With r2SCAN with a full core hole, we obtain for an O atom (neighbours Ga at 1.83 Å (which has 4 O), Zn at 1.95 Å (4 O), In at 2.06 Å (5 O); 2.53 Å from the defect) at an O vacancy (charge 0; the missing O was bonded to 1 In and 2 Zn; nearest metals Zn at 1.9 Å, In at 1.9 Å, Zn at 2.3 Å, Ga at 2.8 Å and Ga at 3.0 Å) in am-InGaZnO4 (remark: such values missed their lab check; a learned potential made the glass) a shift of the onset of the O K-edge absorption (relative to the same atom without the defect) of -0.18 eV and a shift of the centroid of the O K-edge absorption (relative to the same atom without the defect) of -0.12 eV.
Calculations on an O atom (neighbours Ga at 1.86 Å (which has 4 O), Ga at 1.96 Å (4 O), In at 2.27 Å (5 O), In at 2.57 Å (6 O); 2.08 Å from the defect) at an O vacancy (charge 0; the missing O was bonded to 1 In, 2 Ga and 1 Zn; nearest metals In at 1.7 Å, Ga at 2.0 Å, Zn at 2.1 Å, Ga at 2.2 Å and In at 3.7 Å) in amorphous In-Ga-Zn oxide (In:Ga:Zn = 3:1:2) with r2SCAN with half a core hole (remark: such values missed their lab check; a learned potential made the glass; it may ionize in a larger cell) yield a shift of the onset of the O K-edge absorption (relative to the same atom without the defect) of -0.29 eV and a shift of the centroid of the O K-edge absorption (relative to the same atom without the defect) of -0.48 eV.
With LAK with a full core hole on r2SCAN geometries, we obtain for an O atom (neighbours Zn at 1.91 Å (which has 4 O), Zn at 1.98 Å (4 O), In at 2.10 Å (4 O); 1.74 Å from the defect) at an O vacancy (charge +2; the missing O was bonded to 2 In and 2 Zn; nearest metals In at 2.2 Å, Zn at 2.2 Å, Zn at 2.2 Å, In at 2.3 Å and Zn at 3.6 Å) in amorphous In-Ga-Zn-O (In:Ga:Zn = 5:1:6) (remark: such values missed their lab check; a learned potential made the glass; includes a lasting rearrangement of the glass) a shift of the onset of the O K-edge absorption (relative to the same atom without the defect) of -0.25 eV and a shift of the centroid of the O K-edge absorption (relative to the same atom without the defect) of -0.42 eV.
With r2SCAN with half a core hole, we obtain for an O atom (neighbours Ga at 1.87 Å (which has 4 O), Zn at 1.88 Å (3 O), Zn at 1.91 Å (4 O); 2.86 Å from the defect) at an O vacancy (charge +2; the missing O was bonded to 2 In and 2 Zn; nearest metals In at 2.4 Å, Zn at 2.5 Å, Zn at 2.5 Å, In at 2.7 Å and Zn at 3.0 Å) in amorphous In-Ga-Zn-O (In:Ga:Zn = 5:1:3) (remark: such values missed their lab check; a learned potential made the glass) a shift of the onset of the O K-edge absorption (relative to the same atom without the defect) of -0.05 eV and a shift of the centroid of the O K-edge absorption (relative to the same atom without the defect) of 0.04 eV.
With r2SCAN with half a core hole, we obtain for an O atom (neighbours Ga at 1.86 Å (which has 4 O), Zn at 1.91 Å (4 O), In at 2.13 Å (3 O); 3.41 Å from the defect) at an O vacancy (charge 0; the missing O was bonded to 1 In, 1 Ga and 2 Zn; nearest metals In at 1.5 Å, Zn at 2.2 Å, Zn at 2.3 Å, Ga at 2.7 Å and Zn at 3.5 Å) in amorphous In-Ga-Zn-O (In:Ga:Zn = 1:1:2) (remark: such values missed their lab check; a learned potential made the glass) a shift of the onset of the O K-edge absorption (relative to the same atom without the defect) of 0.67 eV and a shift of the centroid of the O K-edge absorption (relative to the same atom without the defect) of 0.03 eV.
With r2SCAN with half a core hole, we obtain for an O atom (of a hydroxyl; neighbours Zn at 1.94 Å (which has 4 O), Zn at 1.97 Å (4 O), Zn at 2.09 Å (4 O); H at 1.015 Å; 1.02 Å from the defect) at interstitial H (charge +1; as a hydroxyl; nearest metals Zn at 2.4 Å, Zn at 2.5 Å, Zn at 2.5 Å, Zn at 2.5 Å and In at 2.6 Å) in amorphous indium-zinc oxide (1:3 In:Zn) (remark: such values missed their lab check; a learned potential made the glass) a shift of the onset of the O K-edge absorption (relative to the same atom without the defect) of 1.98 eV and a shift of the centroid of the O K-edge absorption (relative to the same atom without the defect) of 1.64 eV.
With r2SCAN with half a core hole, we obtain for an O atom (of a hydroxyl; neighbours In at 2.22 Å (which has 6 O), In at 2.28 Å (5 O), In at 2.30 Å (5 O); H at 1.007 Å; 1.01 Å from the defect) at interstitial H (charge +1; as a hydroxyl; nearest metals In at 2.7 Å, Ga at 2.7 Å, In at 2.7 Å, In at 2.8 Å and In at 2.9 Å) in amorphous In-Ga-Zn oxide (In:Ga:Zn = 4:1:1) (remark: such values missed their lab check; a learned potential made the glass) a shift of the onset of the O K-edge absorption (relative to the same atom without the defect) of 1.89 eV and a shift of the centroid of the O K-edge absorption (relative to the same atom without the defect) of 1.44 eV.
Calculations on an O atom (of a hydroxyl; neighbours In at 2.07 Å (which has 6 O), In at 2.26 Å (6 O); H at 0.984 Å; 0.98 Å from the defect) at interstitial H (charge +1; as a hydroxyl; nearest metals Ga at 2.4 Å, In at 2.6 Å, In at 2.9 Å, In at 3.1 Å and In at 3.3 Å) in amorphous In-Ga-Zn-O (In:Ga:Zn = 10:1:1) with LAK with a full core hole on r2SCAN geometries (remark: such values missed their lab check; a learned potential made the glass; includes a lasting rearrangement of the glass) yield a shift of the onset of the O K-edge absorption (relative to the same atom without the defect) of 2.39 eV and a shift of the centroid of the O K-edge absorption (relative to the same atom without the defect) of 1.09 eV.